gas-phase reaction InCpCl2 → InCpCl + Cl by r²SCAN-D4//PBE0-D3(BJ) (remark: not checked against measurements) => bond dissociation enthalpy at 298 K 352.1 kJ/mol
gas-phase reaction GaH2(OEt) → GaH2 + OEt by r²SCAN-D4//PBE0-D3(BJ) (remark: not checked against measurements) => bond dissociation enthalpy at 298 K 370.9 kJ/mol
gas-phase reaction ZrH → Zr + H by PBE0-D3(BJ) (remark: not checked against measurements; spin-orbit coupling is treated only roughly; a ground state's spin is unsure) => bond dissociation enthalpy at 298 K 275.5 kJ/mol, reaction entropy at 298 K and 1 bar 80 J/(mol K)
gas-phase reaction GeMe2(NH2)2 → GeMe(NH2)2 + Me by ωB97M-V//PBE0-D3(BJ) => bond dissociation enthalpy at 298 K 325.7 kJ/mol, Gibbs energy of reaction at 298 K and 1 bar 274 kJ/mol, Gibbs energy of reaction at 500 K and 1 bar 239 kJ/mol, Gibbs energy of reaction at 700 K and 1 bar 204 kJ/mol
gas-phase reaction Ir(EtCp)(cod) → Ir(EtCp) + cod, cod: 1,5-cyclooctadiene by CCSD(T)//PBE0-D3(BJ) (remark: not checked against measurements) => bond dissociation enthalpy at 298 K 506.8 kJ/mol
gas-phase reaction BCl3 → BCl2 + Cl by r²SCAN-D4//PBE0-D3(BJ) (remark: not checked against measurements) => bond dissociation enthalpy at 298 K 481.4 kJ/mol
gas-phase reaction Cd(NMe2) → Cd + NMe2 by PBE0-D3(BJ) (remark: not checked against measurements) => bond dissociation enthalpy at 298 K 16.2 kJ/mol, reaction entropy at 298 K and 1 bar 104 J/(mol K)
gas-phase reaction InH(NMe2)2 → InH(NMe2) + NMe2 by ωB97M(2)//PBE0-D3(BJ) (remark: not checked against measurements) => bond dissociation enthalpy at 298 K 251.3 kJ/mol
gas-phase reaction TiMe4 → TiMe3 + Me by PBE0-D3(BJ) => bond dissociation enthalpy at 298 K 255.0 kJ/mol, reaction entropy at 298 K and 1 bar 163 J/(mol K)
gas-phase reaction AlMe2Ph → AlMe2 + Ph by ωB97M-V//PBE0-D3(BJ) (remark: not checked against measurements) => bond dissociation enthalpy at 298 K 403.2 kJ/mol, Gibbs energy of reaction at 298 K and 1 bar 352 kJ/mol, Gibbs energy of reaction at 500 K and 1 bar 315 kJ/mol, Gibbs energy of reaction at 700 K and 1 bar 279 kJ/mol
gas-phase reaction ZnCl2(C2H4) → ZnCl2 + C2H4 by ωB97M-V//PBE0-D3(BJ) (remark: not checked against measurements; a ligand is only loosely held) => bond dissociation enthalpy at 298 K 30.2 kJ/mol, Gibbs energy of reaction at 298 K and 1 bar -3 kJ/mol, Gibbs energy of reaction at 500 K and 1 bar -27 kJ/mol, Gibbs energy of reaction at 700 K and 1 bar -51 kJ/mol
gas-phase reaction SiH2(NMe2)2 → SiH(NMe2)2 + H by r²SCAN-D4//PBE0-D3(BJ) => bond dissociation enthalpy at 298 K 364.0 kJ/mol